Computed values

- 4H-SiC, Mg_Si-P_C pair, 4H polytype, charge +1, spin 1, on the quasi-cubic site of C and the quasi-cubic site of Si, about Cs symmetry, nucleus: C with 4 Si at 1.87 to 1.90 Å, 2.84 Å from the atom with the most spin, mean of 2 alike: PBEsol on HSE06 geometries ¹³C Fermi contact term a 4.14 MHz, b(¹³C) (where A∥ = a + 2b) 4.35 MHz, integrated spin magnetization in the atom's Voronoi volume 0.083 electrons
- C (space group Fd-3m), Ge on C's site next to O on C's site, charge -1, spin 1/2, about C1 symmetry, nucleus: C with 4 C at 1.53 to 1.55 Å, 2.32 Å from the atom with the most spin: r²SCAN on HSE06 geometries (remark: in a test radical the isotropic part was over 25% off the all-electron value) ¹³C Fermi contact term a 25.6 MHz, b(¹³C) (where A∥ = a + 2b) 2.22 MHz